- tetragonal CaNi₂Bi₂ [P4/nmm]: r2SCAN calculated E_g 0.00 eV
- cubic Li₂MgPb [Fm3̄m]: r2SCAN+rVV10 calculated E_g 0.00 eV
- monoclinic HfTiN₂Cl₂ [P2/c]: r2SCAN+rVV10 calculated E_g 1.46 eV
- cubic Rb₂MgBeF₆ [Fm3̄m]: HSE06 calculated E_g 9.79 eV
- T′-La2PdO4 [I4/mmm]: HSE06 calculated E_g 0.59 eV
- monoclinic CuMo₂Cl₇ [P2₁/m]: r2SCAN calculated E_g 1.24 eV
- PbSnF6 [R-3]: HSE06 calculated E_g 6.79 eV
- orthorhombic InHfF₇ [Amm2]: HSE06 calculated E_g 7.12 eV
- monoclinic GeBr₃ [C2/m]: HSE06+D3 calculated E_g 3.79 eV
- rhombohedral MgMnN₂ [R3̄m]: r2SCAN calculated E_g 1.24 eV
- BaNbF7 [R3]: r2SCAN calculated E_g 5.55 eV
- triclinic NaAuBr₄ [P1̄]: HSE06 calculated E_g 2.04 eV